## ScSi3 (space group No. 63)
DFT-PBEsol results
volume per atom: 16 A^3/atom

## Y6Bi17VO36 (space group No. 1), without spin polarization
DFT-r2SCAN results
volume per atom: 17 A^3/atom

## Pt4Zn3Al (space group No. 139)
DFT-r2SCAN results
volume per atom: 14 A^3/atom

## Ba3Ho2O5Cl2 (space group No. 139)
DFT-r2SCAN results
volume per atom: 20 A^3/atom

## Sr2HoIrO6 (space group No. 12)
DFT-r2SCAN results
volume per atom: 14 A^3/atom

## TbSbTe (space group No. 62)
DFT-r2SCAN results
volume per atom: 28 A^3/atom

## FeRh6B3 (space group No. 8)
DFT-r2SCAN results
volume per atom: 11 A^3/atom

## Ag32Sn7TcSe32 (space group No. 8)
r2SCAN+rVV10 results
volume per atom: 24 A^3/atom